First-principles data

polar orthorhombic (Pca21) Hf0.5Zr0.5O2 with La on 6.25% of the cation sites and compensating vacancies on 1.56% of the O sites, stress-free, one quasi-random Hf15Zr15La2O63 cell by DFT (PBEsol) → mean static dielectric constant at fixed strain 25.2, ε11^S (static, a = long axis) 22.2, low-frequency dielectric constant along [010], clamped cell 26.7, clamped static relative permittivity along the polar axis c 26.6
reaction C2* → 2 C* on Al-terminated θ-CuAl2(001) by optB88-vdW//rev-vdW-DF2 (remark: the same calculation in rev-vdW-DF2 missed its lab check; the saddle has no imaginary mode on a rigid slab) → forward activation barrier from the adsorbed reactant 1.96 eV
non-crystalline In-Zn oxide of metal composition In:Zn = 1:3, Zn atom (bonded to 3 O; to 4 O without the defect; 1.72 Å from the defect) at an O vacancy (charge 0; the missing O was bonded to 1 In and 3 Zn; nearest metals Zn at 1.7 Å, In at 1.9 Å, Zn at 2.1 Å, Zn at 2.4 Å and Zn at 3.2 Å) by r2SCAN meta-GGA (remark: such values missed their lab check; a learned potential made the glass; it may ionize in a larger cell) → ⁶⁷Zn C_Q 21.9 MHz, quadrupolar asymmetry parameter ηQ 0.56
glassy InGaZnO4, O atom (of a hydroxyl; neighbours Ga at 1.88 Å (which has 4 O), Zn at 2.09 Å (5 O), Zn at 2.25 Å (5 O); H at 0.974 Å; 0.97 Å from the defect) at interstitial H (charge +1; as a hydroxyl; nearest metals Ga at 2.4 Å, Zn at 2.5 Å, Zn at 2.7 Å, Zn at 2.8 Å and Ga at 3.0 Å) by LAK ΔSCF on r2SCAN geometries (remark: a learned potential made the glass; without the cell's charged background, about 0.2 eV higher per unit of positive charge) → ΔEB(O 1s) with respect to the pristine-film O average 2.05 eV